## Si-terminated CoSi2(111) with one Co atom 0.7 Å below the surface replaced by Cu
rev-vdW-DF2 results
height of Cu relative to the top atomic plane of the clean surface: -0.45 angstrom
Cu displacement from the ideal lattice site: 0.23 angstrom
nearest Cu–Si separation: 2.36 angstrom
Bader charge of the copper atom: -0.53 e
max. host atom displacement: 0.14 angstrom